Relaxed structures from a DFT study of Sn on Zn's site at the perfect basal screw dislocation in ZnO (P63mc)

They can include metastable forms and reference structures, such as a clean host or a free molecule. Learned potentials proposed many of the starting structures, and made any amorphous part.

The defect in the perfect supercell (O288SnZn287), relaxed in r2SCAN:
576
Lattice="16.8108 -15.6338 0 16.8108 15.6338 0 0 0 12.941" pbc="T T T"
Zn 14.934 -13.026 -0.001
O 14.951 -11.059 0
O 20.544 -11.042 -0.001
Zn 13.076 -10.431 0
Zn 18.678 -10.401 -0.001
O 13.083 -8.456 0
O 24.273 -8.456 -0.001
O 18.678 -8.437 -0.001
Zn 9.352 -7.836 0
Zn 14.945 -7.813 -0.001
Zn 20.547 -7.808 -0.001
O 9.355 -5.858 0
O 26.14 -5.854 0
O 14.95 -5.84 0
O 20.545 -5.836 0
Zn 7.489 -5.239 0
Zn 13.081 -5.218 0
Zn 18.679 -5.206 0
Zn 24.275 -5.218 0
O 7.486 -3.257 -0.001
O 29.87 -3.254 0
O 13.082 -3.242 0
O 18.678 -3.231 0
O 24.274 -3.242 0
Zn 3.789 -2.733 -0.001
Zn 9.357 -2.626 0
Zn 14.948 -2.609 0
Zn 20.546 -2.605 0
Zn 26.141 -2.62 0
O 3.78 -0.668 -0.001
O 31.753 -0.651 0
O 9.354 -0.648 0
O 14.948 -0.632 0
O 20.546 -0.628 0
O 26.147 -0.641 0
Sn 1.87 -0.048 0
Zn 7.498 -0.015 -0.001
Zn 13.081 -0.009 0
Zn 18.679 -0.001 0
Zn 24.279 -0.009 0
Zn 29.862 -0.02 0
O 13.074 1.969 -0.001
O 18.679 1.978 0
O 24.284 1.969 -0.001
O 29.892 1.956 -0.001
Zn 9.341 2.591 -0.001
Zn 14.941 2.599 0
Zn 20.546 2.603 0
Zn 26.152 2.59 -0.001
O 9.33 4.567 0
O 14.939 4.579 0
O 20.546 4.583 0
O 26.158 4.568 0
Zn 7.468 5.204 -0.001
Zn 13.068 5.194 0
Zn 18.68 5.212 0
Zn 24.29 5.194 0
O 13.065 7.173 0
O 18.68 7.196 0
O 24.294 7.173 0
Zn 9.332 7.803 0
Zn 14.931 7.792 0
Zn 20.551 7.811 0
O 14.927 9.775 0
O 20.55 9.805 0
Zn 13.055 10.399 0
Zn 18.68 10.405 0
O 18.681 12.44 0
Zn 14.919 12.995 0
O 15.88 -13.676 1.615
O 12.15 -11.068 1.617
O 17.747 -11.041 1.617
Zn 15.868 -10.41 1.618
Zn 21.483 -10.41 1.626
O 10.285 -8.462 1.618
O 15.88 -8.443 1.617
O 21.475 -8.443 1.617
Zn 12.15 -7.829 1.618
Zn 17.745 -7.807 1.619
Zn 23.347 -7.82 1.617
O 6.554 -5.859 1.619
O 12.153 -5.852 1.618
O 17.748 -5.835 1.618
O 23.343 -5.845 1.618
Zn 10.286 -5.229 1.619
Zn 15.879 -5.21 1.619
Zn 21.478 -5.21 1.619
Zn 27.071 -5.229 1.619
O 4.691 -3.259 1.633
O 10.284 -3.251 1.618
O 27.072 -3.25 1.618
O 15.88 -3.235 1.618
O 21.476 -3.235 1.618
Zn 6.569 -2.64 1.623
Zn 12.151 -2.617 1.618
Zn 17.746 -2.605 1.618
Zn 23.344 -2.611 1.618
Zn 28.936 -2.629 1.621
O 6.566 -0.657 1.618
O 12.15 -0.639 1.618
O 17.747 -0.628 1.617
O 23.346 -0.634 1.617
O 28.948 -0.649 1.62
Zn 10.285 -0.016 1.619
Zn 15.88 -0.003 1.617
Zn 21.48 -0.003 1.617
Zn 27.076 -0.016 1.619
Zn 32.59 -0.004 1.645
O 4.666 1.957 1.615
O 10.27 1.962 1.617
O 15.877 1.975 1.616
O 21.481 1.975 1.616
O 27.088 1.961 1.617
Zn 6.552 2.599 1.621
Zn 12.139 2.591 1.617
Zn 17.744 2.603 1.616
Zn 23.35 2.596 1.617
Zn 28.951 2.59 1.617
O 6.529 4.57 1.617
O 12.133 4.569 1.617
O 17.744 4.583 1.615
O 23.352 4.575 1.617
Zn 10.266 5.195 1.617
Zn 15.875 5.202 1.618
Zn 21.485 5.203 1.616
Zn 27.091 5.195 1.618
O 10.262 7.172 1.617
O 15.876 7.185 1.618
O 21.486 7.185 1.614
Zn 12.13 7.796 1.618
Zn 17.741 7.811 1.618
Zn 23.361 7.793 1.618
O 12.128 9.775 1.619
O 17.741 9.804 1.617
Zn 15.853 10.382 1.621
Zn 21.5 10.383 1.631
O 15.852 12.375 1.621
Zn 17.708 -12.982 1.679
O 0.91 -0.668 1.651
Zn 4.745 -0.004 1.684
Zn 17.717 12.9 1.658
O 18.679 -13.677 3.231
Zn 14.932 -13.034 3.245
O 14.951 -11.064 3.233
O 20.543 -11.059 3.233
Zn 13.078 -10.433 3.236
Zn 18.683 -10.409 3.244
O 13.084 -8.458 3.235
O 24.272 -8.459 3.235
O 18.678 -8.442 3.235
Zn 9.351 -7.837 3.236
Zn 14.946 -7.818 3.238
Zn 20.547 -7.812 3.238
O 9.354 -5.858 3.236
O 26.139 -5.855 3.236
O 14.95 -5.844 3.236
O 20.545 -5.839 3.236
Zn 7.488 -5.237 3.24
Zn 13.082 -5.22 3.236
Zn 18.679 -5.208 3.237
Zn 24.275 -5.22 3.237
O 7.488 -3.257 3.241
O 29.868 -3.258 3.238
O 13.082 -3.243 3.235
O 18.678 -3.233 3.235
O 24.273 -3.243 3.236
Zn 3.748 -2.64 3.247
Zn 9.357 -2.627 3.238
Zn 14.948 -2.61 3.236
Zn 20.545 -2.606 3.236
Zn 26.14 -2.621 3.236
O 3.735 -0.652 3.231
O 9.355 -0.648 3.237
O 14.948 -0.632 3.235
O 20.546 -0.629 3.234
O 26.145 -0.642 3.235
Zn 7.498 -0.02 3.247
Zn 13.081 -0.01 3.236
Zn 18.68 -0.001 3.235
Zn 24.278 -0.01 3.235
Zn 29.858 -0.02 3.246
O 7.469 1.956 3.235
O 13.073 1.968 3.235
O 18.679 1.977 3.233
O 24.284 1.968 3.234
O 29.887 1.957 3.234
Zn 3.741 2.608 3.242
Zn 9.341 2.59 3.236
Zn 14.941 2.596 3.234
Zn 20.547 2.601 3.234
Zn 26.152 2.59 3.234
O 9.331 4.566 3.235
O 14.938 4.576 3.233
O 20.548 4.581 3.233
O 26.158 4.568 3.235
Zn 7.467 5.2 3.237
Zn 13.068 5.193 3.235
Zn 18.679 5.202 3.234
Zn 24.29 5.194 3.236
O 13.065 7.172 3.235
O 18.678 7.185 3.232
O 24.293 7.173 3.236
Zn 9.331 7.801 3.235
Zn 14.932 7.792 3.238
Zn 20.552 7.791 3.238
O 14.929 9.773 3.24
O 20.553 9.775 3.241
Zn 13.057 10.396 3.238
O 31.735 -0.659 3.253
Zn 1.89 -0.004 3.324
Zn 18.686 10.38 3.251
O 18.688 12.373 3.251
Zn 14.918 12.992 3.251
O 15.88 -13.675 4.85
O 4.666 1.953 4.848
Zn 17.741 -13.033 4.864
O 12.15 -11.068 4.852
O 17.748 -11.063 4.85
Zn 15.878 -10.427 4.854
Zn 21.479 -10.429 4.856
O 10.284 -8.462 4.853
O 15.881 -8.454 4.852
O 21.474 -8.455 4.852
Zn 12.149 -7.831 4.853
Zn 17.745 -7.815 4.855
Zn 23.343 -7.826 4.853
O 6.548 -5.859 4.854
O 12.153 -5.854 4.853
O 23.341 -5.85 4.853
O 17.748 -5.841 4.854
Zn 10.286 -5.23 4.854
Zn 15.881 -5.213 4.854
Zn 21.477 -5.213 4.854
Zn 27.071 -5.231 4.854
O 4.681 -3.256 4.856
O 10.286 -3.252 4.855
O 27.07 -3.253 4.854
O 15.881 -3.237 4.853
O 21.475 -3.237 4.853
Zn 6.552 -2.632 4.855
Zn 12.152 -2.618 4.854
Zn 17.747 -2.606 4.853
Zn 23.343 -2.613 4.853
Zn 28.935 -2.63 4.857
O 0.916 -0.662 4.864
O 6.542 -0.651 4.851
O 28.938 -0.651 4.858
O 12.149 -0.64 4.854
O 17.748 -0.629 4.853
O 23.345 -0.635 4.852
Zn 4.683 -0.023 4.866
Zn 10.284 -0.016 4.856
Zn 15.88 -0.005 4.852
Zn 21.478 -0.005 4.852
Zn 27.071 -0.016 4.855
Zn 32.67 -0.017 4.865
O 10.271 1.961 4.853
O 15.876 1.973 4.851
O 21.481 1.973 4.851
O 27.085 1.962 4.852
Zn 6.538 2.59 4.854
Zn 12.139 2.591 4.853
Zn 17.745 2.598 4.852
Zn 23.35 2.593 4.852
Zn 28.95 2.59 4.854
O 6.531 4.565 4.852
O 12.134 4.568 4.852
O 17.744 4.578 4.851
O 23.354 4.571 4.853
Zn 10.266 5.194 4.853
Zn 15.873 5.193 4.853
Zn 21.486 5.194 4.853
Zn 27.091 5.194 4.853
O 10.262 7.171 4.852
O 15.872 7.173 4.854
O 21.488 7.174 4.854
Zn 12.13 7.795 4.853
Zn 17.74 7.79 4.856
Zn 23.358 7.795 4.854
O 12.127 9.773 4.855
O 17.737 9.773 4.856
Zn 15.867 10.39 4.857
Zn 21.493 10.396 4.859
O 15.87 12.373 4.855
Zn 17.734 12.988 4.867
O 18.68 -13.681 6.469
Zn 14.94 -13.041 6.469
O 14.95 -11.067 6.47
O 20.543 -11.068 6.47
Zn 13.08 -10.436 6.47
Zn 18.68 -10.426 6.47
O 13.084 -8.46 6.47
O 18.678 -8.453 6.47
O 24.272 -8.461 6.47
Zn 9.35 -7.836 6.47
Zn 14.947 -7.823 6.47
Zn 20.545 -7.819 6.47
O 9.352 -5.858 6.47
O 26.138 -5.857 6.471
O 14.951 -5.848 6.471
O 20.545 -5.845 6.471
Zn 7.486 -5.234 6.47
Zn 13.084 -5.222 6.471
Zn 18.68 -5.21 6.471
Zn 24.273 -5.222 6.471
O 7.485 -3.255 6.47
O 29.875 -3.258 6.471
O 13.084 -3.245 6.47
O 18.678 -3.234 6.471
O 24.271 -3.245 6.471
Zn 3.741 -2.636 6.47
Zn 9.352 -2.626 6.47
Zn 14.949 -2.61 6.471
Zn 20.545 -2.607 6.471
Zn 26.138 -2.622 6.471
O 3.73 -0.653 6.47
O 31.739 -0.655 6.471
O 9.345 -0.646 6.47
O 14.949 -0.633 6.471
O 20.547 -0.629 6.471
O 26.14 -0.644 6.471
Zn 1.866 -0.023 6.47
Zn 7.481 -0.021 6.47
Zn 13.082 -0.011 6.47
Zn 18.679 -0.003 6.471
Zn 24.275 -0.011 6.471
Zn 29.871 -0.019 6.471
O 7.467 1.956 6.469
O 13.073 1.967 6.47
O 18.678 1.975 6.47
O 24.283 1.967 6.47
O 29.888 1.958 6.47
Zn 3.739 2.592 6.469
Zn 9.337 2.589 6.47
Zn 14.941 2.593 6.47
Zn 20.548 2.595 6.47
Zn 26.15 2.591 6.47
O 9.331 4.565 6.47
O 14.938 4.572 6.47
O 20.549 4.574 6.47
O 26.158 4.568 6.47
Zn 7.466 5.196 6.47
Zn 13.068 5.192 6.47
Zn 18.68 5.194 6.47
Zn 24.289 5.194 6.47
O 13.065 7.17 6.47
O 18.681 7.174 6.47
O 24.293 7.172 6.47
Zn 9.33 7.799 6.47
Zn 14.932 7.792 6.47
Zn 20.551 7.793 6.47
O 14.93 9.772 6.471
O 20.55 9.774 6.47
Zn 13.062 10.396 6.471
Zn 18.682 10.389 6.47
O 18.685 12.372 6.47
Zn 14.928 12.999 6.471
O 15.88 -13.675 8.089
Zn 17.741 -13.033 8.075
O 12.15 -11.068 8.088
O 17.748 -11.063 8.09
Zn 15.878 -10.427 8.086
Zn 21.479 -10.429 8.084
O 10.284 -8.462 8.088
O 15.881 -8.454 8.088
O 21.474 -8.455 8.087
Zn 12.149 -7.831 8.087
Zn 17.745 -7.815 8.084
Zn 23.343 -7.826 8.087
O 6.548 -5.859 8.087
O 12.153 -5.854 8.088
O 23.341 -5.85 8.088
O 17.748 -5.841 8.088
Zn 10.286 -5.23 8.087
Zn 15.88 -5.213 8.087
Zn 21.477 -5.213 8.087
Zn 27.071 -5.231 8.087
O 4.682 -3.256 8.084
O 10.286 -3.252 8.085
O 27.07 -3.253 8.087
O 15.881 -3.237 8.088
O 21.475 -3.237 8.088
Zn 6.552 -2.632 8.084
Zn 12.152 -2.618 8.087
Zn 17.747 -2.606 8.088
Zn 23.343 -2.613 8.088
Zn 28.935 -2.63 8.084
O 0.916 -0.662 8.077
O 6.542 -0.651 8.089
O 28.937 -0.651 8.083
O 12.149 -0.64 8.087
O 17.748 -0.629 8.089
O 23.345 -0.635 8.089
Zn 4.683 -0.023 8.075
Zn 10.284 -0.016 8.084
Zn 15.88 -0.005 8.089
Zn 21.478 -0.005 8.089
Zn 27.071 -0.016 8.086
Zn 32.67 -0.017 8.076
O 4.666 1.953 8.089
O 10.271 1.961 8.086
O 15.876 1.973 8.088
O 21.481 1.973 8.089
O 27.085 1.962 8.087
Zn 6.538 2.59 8.085
Zn 12.139 2.591 8.087
Zn 17.744 2.598 8.089
Zn 23.35 2.593 8.088
Zn 28.95 2.59 8.085
O 6.531 4.565 8.088
O 12.134 4.568 8.088
O 17.744 4.578 8.09
O 23.354 4.571 8.088
Zn 10.266 5.194 8.087
Zn 15.873 5.193 8.088
Zn 21.486 5.194 8.088
Zn 27.091 5.194 8.088
O 10.262 7.171 8.088
O 15.872 7.173 8.087
O 21.488 7.174 8.087
Zn 12.13 7.795 8.087
Zn 17.74 7.79 8.085
Zn 23.358 7.795 8.087
O 12.127 9.773 8.087
O 17.737 9.773 8.084
Zn 15.867 10.39 8.084
Zn 21.494 10.396 8.082
O 15.87 12.373 8.086
Zn 17.734 12.988 8.073
Zn 1.89 -0.005 9.617
O 18.679 -13.676 9.708
Zn 14.931 -13.034 9.694
O 14.951 -11.063 9.707
O 20.543 -11.059 9.707
Zn 13.078 -10.433 9.705
Zn 18.683 -10.409 9.696
O 13.084 -8.458 9.705
O 24.272 -8.459 9.705
O 18.678 -8.442 9.704
Zn 9.351 -7.837 9.705
Zn 14.946 -7.818 9.702
Zn 20.546 -7.812 9.702
O 9.354 -5.858 9.705
O 26.139 -5.855 9.706
O 14.95 -5.844 9.705
O 20.545 -5.839 9.705
Zn 7.489 -5.237 9.701
Zn 13.082 -5.22 9.705
Zn 18.679 -5.208 9.704
Zn 24.275 -5.22 9.705
O 7.488 -3.257 9.699
O 29.868 -3.258 9.703
O 13.082 -3.243 9.705
O 18.678 -3.233 9.706
O 24.273 -3.243 9.706
Zn 3.748 -2.64 9.693
Zn 9.357 -2.627 9.702
Zn 14.948 -2.61 9.705
Zn 20.545 -2.606 9.706
Zn 26.14 -2.621 9.705
O 3.735 -0.652 9.709
O 31.735 -0.659 9.688
O 9.355 -0.648 9.703
O 14.948 -0.632 9.706
O 20.546 -0.629 9.707
O 26.145 -0.642 9.706
Zn 7.498 -0.02 9.693
Zn 13.081 -0.01 9.705
Zn 18.68 -0.001 9.707
Zn 24.278 -0.01 9.706
Zn 29.858 -0.02 9.695
O 7.469 1.956 9.703
O 13.073 1.968 9.705
O 18.679 1.977 9.707
O 24.284 1.968 9.706
O 29.887 1.957 9.705
Zn 3.741 2.607 9.696
Zn 9.341 2.59 9.703
Zn 14.941 2.596 9.706
Zn 20.547 2.601 9.707
Zn 26.152 2.59 9.706
O 9.331 4.566 9.706
O 14.938 4.576 9.708
O 20.548 4.581 9.707
O 26.158 4.568 9.706
Zn 7.467 5.2 9.703
Zn 13.068 5.193 9.706
Zn 18.679 5.202 9.707
Zn 24.29 5.194 9.705
O 13.065 7.172 9.706
O 18.678 7.185 9.708
O 24.293 7.173 9.705
Zn 9.331 7.801 9.705
Zn 14.932 7.792 9.702
Zn 20.552 7.791 9.702
O 14.929 9.773 9.701
O 20.553 9.775 9.7
Zn 13.058 10.396 9.703
Zn 18.686 10.38 9.69
O 18.688 12.373 9.689
Zn 14.918 12.992 9.69
O 15.88 -13.676 11.324
Zn 17.708 -12.981 11.259
O 12.15 -11.068 11.323
O 17.747 -11.041 11.324
Zn 15.868 -10.41 11.322
Zn 21.483 -10.41 11.314
O 10.285 -8.462 11.323
O 15.88 -8.443 11.323
O 21.475 -8.443 11.322
Zn 12.15 -7.829 11.322
Zn 17.745 -7.807 11.32
Zn 23.347 -7.82 11.322
O 6.554 -5.859 11.322
O 12.153 -5.852 11.323
O 17.747 -5.835 11.323
O 23.343 -5.845 11.323
Zn 10.285 -5.229 11.322
Zn 15.879 -5.21 11.322
Zn 21.478 -5.21 11.323
Zn 27.071 -5.229 11.323
O 4.691 -3.259 11.307
O 10.284 -3.251 11.322
O 27.072 -3.25 11.323
O 15.88 -3.235 11.323
O 21.476 -3.235 11.323
Zn 6.569 -2.64 11.317
Zn 12.151 -2.617 11.323
Zn 17.746 -2.605 11.323
Zn 23.344 -2.611 11.323
Zn 28.936 -2.629 11.321
O 0.911 -0.668 11.29
O 6.566 -0.657 11.322
O 12.15 -0.639 11.323
O 17.747 -0.627 11.324
O 23.346 -0.634 11.324
O 28.948 -0.649 11.322
Zn 4.745 -0.004 11.256
Zn 10.285 -0.016 11.322
Zn 15.88 -0.003 11.324
Zn 21.48 -0.003 11.324
Zn 27.076 -0.016 11.323
Zn 32.59 -0.004 11.296
O 4.666 1.957 11.323
O 10.27 1.962 11.322
O 15.877 1.975 11.324
O 21.481 1.975 11.324
O 27.088 1.961 11.323
Zn 6.553 2.599 11.317
Zn 12.139 2.591 11.322
Zn 17.744 2.603 11.324
Zn 23.35 2.596 11.323
Zn 28.951 2.59 11.323
O 6.529 4.57 11.323
O 12.133 4.569 11.323
O 17.744 4.583 11.325
O 23.352 4.575 11.323
Zn 10.266 5.195 11.323
Zn 15.875 5.202 11.323
Zn 21.485 5.203 11.325
Zn 27.091 5.195 11.323
O 10.262 7.172 11.323
O 15.876 7.185 11.323
O 21.486 7.185 11.326
Zn 12.13 7.797 11.323
Zn 17.741 7.811 11.322
Zn 23.361 7.793 11.323
O 12.128 9.775 11.323
O 17.741 9.804 11.324
Zn 15.853 10.382 11.32
Zn 21.5 10.383 11.309
O 15.852 12.375 11.32
Zn 17.717 12.9 11.283
O 18.679 -13.663 12.939
O 7.466 1.96 12.94
Zn 3.809 2.652 12.939
